{"formula": "freestanding (001)-oriented HfO2 thin film 3 cation layers thick, cut from the ferroelectric orthorhombic Pca2_1 phase", "case": "polar axis [001], no adsorbates", "xc": "r²SCAN+rVV10", "remark": "not checked against measurements; it may have no barrier to the lower form; only metastable", "average cation Bader charge in cation layer 1 (counted from the positive polar surface) [e]": 2.57, "average cation Bader charge in cation layer 2 (counted from the positive polar surface) [e]": 2.65, "average cation Bader charge in cation layer 3 (counted from the positive polar surface) [e]": 2.59}
{"formula": "freestanding (011)-oriented Hf0.5Zr0.5O2 thin film 8 cation layers thick, cut from the ferroelectric orthorhombic Pca2_1 phase", "case": "1×2 slab, polar along c, layer-by-layer Hf/Zr ordering, each 75 Å² cell carrying 1 added OH⁻ on its positive face and as many H⁺ on its negative face", "xc": "r²SCAN+rVV10", "remark": "not checked against measurements", "average cation Bader charge in cation layer 1 (counted from the positive polar surface) [e]": 2.62, "average cation Bader charge in cation layer 2 (counted from the positive polar surface) [e]": 2.65, "average cation Bader charge in cation layer 3 (counted from the positive polar surface) [e]": 2.66, "average cation Bader charge in cation layer 4 (counted from the positive polar surface) [e]": 2.67, "average cation Bader charge in cation layer 5 (counted from the positive polar surface) [e]": 2.67, "average cation Bader charge in cation layer 6 (counted from the positive polar surface) [e]": 2.66}
{"formula": "(10-10) slab in vacuum with 7 cation layers cleaved from bulk wurtzite GaN (space group P6_3mc)", "case": "zero adsorbate coverage", "xc": "r²SCAN+rVV10", "remark": "not checked against measurements", "mean QTAIM charge of the cations in cation plane 1 from the surface (top and bottom averaged) [e]": 1.57, "mean QTAIM charge of the cations in cation plane 2 from the surface (top and bottom averaged) [e]": 1.61, "mean QTAIM charge of the cations in cation plane 3 from the surface (top and bottom averaged) [e]": 1.62, "mean QTAIM charge of the cations in cation plane 4 from the surface (top and bottom averaged) [e]": 1.62}
{"formula": "freestanding (101)-oriented ZrO2 thin film 5 cation layers thick, cut from the ferroelectric orthorhombic Pca2_1 phase", "case": "polar axis ∥ c, adsorbate-free, P+ and P− faces refer to the as-cut slab", "xc": "r²SCAN+rVV10", "remark": "not checked against measurements; the film left that phase as it relaxed, and what it became depends on the search", "average cation Bader charge in cation layer 1 (counted from the positive polar surface) [e]": 2.60, "average cation Bader charge in cation layer 2 (counted from the positive polar surface) [e]": 2.66, "average cation Bader charge in cation layer 3 (counted from the positive polar surface) [e]": 2.67, "average cation Bader charge in cation layer 4 (counted from the positive polar surface) [e]": 2.66, "average cation Bader charge in cation layer 5 (counted from the positive polar surface) [e]": 2.60}